- LiGeS (space group R-3m): r2SCAN shear modulus 27 GPa, Young's modulus 68 GPa
- Ti₆NiSb₆ (space group P-62m, #189): r2SCAN shear modulus 52 GPa, Young's modulus 134 GPa
- CsIr₂Ge₂ (space group I4/mmm, #139): r2SCAN shear modulus 27 GPa, Young's modulus 67 GPa
- Gd2Th2UO10 (space group C2/m): r2SCAN shear modulus 78 GPa, Young's modulus 206 GPa
- SrBe4O5 (space group Pmn21): r2SCAN shear modulus 60 GPa, Young's modulus 154 GPa
- Mn₂Co₂NiGeSb (space group Pmn2₁, #31): r2SCAN shear modulus 77 GPa, Young's modulus 197 GPa
- LaY₂Ni₂CuSi₅S (space group Pmmn, #59): r2SCAN shear modulus 65 GPa, Young's modulus 163 GPa
- NbBe₂C₂ (space group P-3m1, #164): r2SCAN shear modulus 231 GPa, Young's modulus 531 GPa
- Cd₄PS₂Cl (space group I-4, #82): r2SCAN+rVV10 shear modulus 13 GPa, Young's modulus 37 GPa
- SnNbS₂ (space group P2₁/c, #14): r2SCAN+rVV10 shear modulus 33 GPa, Young's modulus 85 GPa
- TiCo₅ (space group P4/mmm, #123): r2SCAN shear modulus 83 GPa, Young's modulus 219 GPa
- ordered SiSe₀.₅S₁.₅ (space group I4₁/acd, #142): r2SCAN shear modulus 11 GPa, Young's modulus 27 GPa
- Sc₅Ti₄N₇ (space group C2/m, #12): r2SCAN shear modulus 142 GPa, Young's modulus 342 GPa
- YRh3O6 (space group P212121): r2SCAN shear modulus 78 GPa, Young's modulus 207 GPa
- TiVInC (space group P6₃mc, #186): r2SCAN shear modulus 102 GPa, Young's modulus 247 GPa
- Ac₃Si₆N₁₁ (space group Pmmn, #59): r2SCAN shear modulus 107 GPa, Young's modulus 265 GPa
- HgPtS₂ (space group P2₁/c, #14): r2SCAN shear modulus 23 GPa, Young's modulus 61 GPa
- trirutile magnesium bismuthate: r2SCAN shear modulus 70 GPa, Young's modulus 181 GPa
- HgSn₆As₁₈ (space group R-3m, #166): r2SCAN+rVV10 shear modulus 19 GPa, Young's modulus 48 GPa
- Zn₃SnAs₂Te₂ (space group P-4m2, #115): r2SCAN+rVV10 shear modulus 30 GPa, Young's modulus 76 GPa
- NiAgAl₂ (space group Fm-3m, #225): r2SCAN shear modulus 46 GPa, Young's modulus 125 GPa
- Ca₅Au₂Pb₄ (space group Pbam, #55): r2SCAN shear modulus 20 GPa, Young's modulus 52 GPa
- Zn₃Ga₆AlGe₃N₁₃ (space group P6₃, #173): r2SCAN shear modulus 107 GPa, Young's modulus 270 GPa
- iron metagermanate (space group P1, #1): r2SCAN+U shear modulus 65 GPa, Young's modulus 176 GPa